1. Ti$_{6}$CrAl$_{5}$ intermetallic [P2/m]: DFT-r2SCAN average nearest-neighbor distance at the 12-coordinate Cr site 2.778 Å